According to HSE06 hybrid DFT, Ca on Hf's site next to S on O's site in monoclinic HfO2 (space group P21/c) (charge +1, spin 1/2, on the O site with 3 Hf at a mean 2.08 Å, about C1 symmetry, nucleus: Ca with 6 O at 2.15 to 2.42 Å and 1 S at 2.68 Å, part of the defect, 2.68 Å from the atom with the most spin) (remark: this charge is never the stable one; the isotropic part lacks core polarization) has an isotropic ⁴³Ca hyperfine coupling a of -0.27 MHz and an axial ⁴³Ca hyperfine coupling b (A∥ = a + 2b) of -0.96 MHz.
According to ωB97X-D3(BJ), the gas-phase reaction WH₂F₄ + H₂ → WH₃F₃ + HF has a reaction entropy at 298 K and 1 bar of 37.1 J/(mol K) and a zero-point contribution to the reaction enthalpy of 8.7 kJ/mol.
At the r2SCAN meta-GGA level, an O atom (bonded to 1 In and 2 Ga; 2.39 Å from the defect) at an O vacancy (charge +2; the missing O was bonded to 1 In and 2 Ga; nearest metals Ga at 1.7 Å, In at 2.3 Å, Ga at 2.9 Å, Ga at 3.0 Å and In at 3.5 Å) in amorphous indium gallium zinc oxide with an atomic ratio of In:Ga:Zn = 3:2:1 (remark: not checked against measurements; a learned potential made the glass; without the cell's charged background, about 0.2 eV higher per unit of positive charge; with the core hole its sign may differ) shows an initial-state O 1s binding-energy shift (relative to its element's mean in the defect-free film) of 0.62 eV and an initial-state O 1s binding-energy shift (relative to the same atom without the defect) of 0.22 eV.
According to r2SCAN meta-GGA, an O atom (bonded to 4 In; to 3 In without the defect; 3.14 Å from the defect) at interstitial H (charge +1; as a hydroxyl; nearest metals Ga at 2.7 Å, In at 2.7 Å, In at 2.8 Å, In at 2.9 Å and In at 3.0 Å) in amorphous indium gallium zinc oxide with an atomic ratio of In:Ga:Zn = 4:1:1 (remark: such values missed their lab check; a learned potential made the glass; includes a lasting rearrangement of the glass) has a quadrupole coupling C_Q of ¹⁷O of 2.42 MHz and a field-gradient asymmetry η of 0.22.